Simulation summary

r2SCAN meta-GGA predicts that In on Hf's site next to Nb on Hf's site in monoclinic HfO2 (P21/c) (net spin 0 μB at charge 0 and 1 μB at charge -1) (remark: the host also self-traps holes; such barriers missed their lab check, and real ones can be far lower) has a classical capture barrier from the configuration-coordinate curves (hole capture at charge -1) of 2.12 eV and a Marcus capture barrier (hole capture at charge -1) of 1.94 eV.

HSE06 hybrid DFT gives substitutional Ag on the In site in bixbyite In$_{2}$O$_{3}$ (6-coordinate In site, mean In–O bond length 2.19 Å, spin-only moments 1 μB (charge +1) and 0 μB (charge 0), charge +1 in a higher-lying local minimum) (remark: the host also self-traps holes; from an extrapolated curve; such barriers missed their lab check, and real ones can be far lower) a classical capture barrier from the configuration-coordinate curves (hole capture at charge 0) of 0.00 eV.

DD-r2SCAN gives Cl on C's site next to interstitial C in 4H-SiC (P63mc) (on the hexagonal site of C, net spin 1 μB at charge 0 and 0 μB at charge -1) (remark: it has rearranged away from the named sites; such barriers missed their lab check, and real ones can be far lower) a classical capture barrier from the configuration-coordinate curves (electron capture at charge 0) of 0.00 eV and a Marcus capture barrier (electron capture at charge 0) of 0.00 eV.

HISS gives a vacancy on the O sublattice next to substitutional Ca on the Ga site in beta-Ga$_{2}$O$_{3}$ (6 O around the Ga site (mean 2.00 Å) and 3 Ga around the O site (mean 1.87 Å), M = 1 μ_B for charge 0, 0 μ_B for charge -1, charge 0 in its metastable form) (remark: one charge is never the lowest (negative U); the host also self-traps holes; such barriers missed their lab check, and real ones can be far lower) a classical capture barrier from the configuration-coordinate curves (hole capture at charge -1) of 0.50 eV and a Marcus capture barrier (hole capture at charge -1) of 0.29 eV.